| Formula | Symmetry | Case | Functional | Result |
|---|---|---|---|---|
| hexagonal Ga5PtSc3 | P-62m, No. 189 | - | HSE06 | heat of formation -0.91 eV/atom |
| monoclinic Br3GaRb | C2/m, No. 12 | - | r²SCAN | average Br nearest-neighbor distance 2.395 Å |
| orthorhombic Ga3InN4 | Amm2, No. 38 | (001) in-plane biaxial strain of -1% | r²SCAN | V/N 12.3 Å³ per atom |
| ScGaAl2N4 | P3m1 | - | r²SCAN | effective mass of electrons 0.96 m_e |